Crystal, Symmetry, System, Functional, Remark, Result
tetragonal Li2BaSiO4, I-42m, -, evGW@r2SCAN, -, calculated band-gap energy 7.8 eV
orthorhombic ordered Sn0.4Si0.6, Imma, -, TM, -, calculated band-gap energy 0.0 eV
1T-NbTe2, -, -, LDA, -, density of electronic states g(E) within roughly 0.2 eV on either side of the Fermi level 0.639 states/eV per atom; average vF 4.630 10⁵ m/s
orthorhombic La3Pd4Ga4, Immm, -, HSE06, -, calculated band-gap energy 0.0 eV
LiSb3O4Br2, Amm2, -1% biaxial strain in the (100) plane, r2SCAN+D4+SOC, -, calculated band-gap energy 1.9 eV
tetragonal ordered Zr0.5Ti3.5AuAg, I4mm, +1.5% biaxial strain in the (001) plane, PBEsol, -, volume per atom 17 Å³ per atom
orthorhombic CSe2, Pbcn, at 4 GPa, LDA, doubtful: it includes the strain energy of another functional's geometry, H − H(P42/mnm) -26.84 meV atom⁻¹
monoclinic CdSnSTe, P2/m, -, PET-OMAD-S (machine-learned potential), -, min. optical phonon freq. at Γ (imag. as negative) 15.12 cm⁻¹
W2NbGe2, P4/mbm, -, SevenNet-l3i5 (machine-learned potential), -, enthalpy of formation 0.0 eV/atom
Ga7P2As3Sb2, Cm, at 1 GPa, r²SCAN, -, median optical transition energy E_med 4.135 eV
hexagonal VInO3, P6_3/mmc, on the lattice of VGaO3, PBEsol, -, density of electronic states g(E) within roughly 0.2 eV on either side of the Fermi level 0.795 states/eV per atom; degree of spin polarisation around EF 98.75 %; largest atomic spin magnetic moment 1.881 μB
tetragonal InAl2, I4/mmm, -, r²SCAN, -, density of electronic states g(E) within roughly 0.2 eV on either side of the Fermi level 0.398 states/eV per atom; average vF 12.73 10⁵ m/s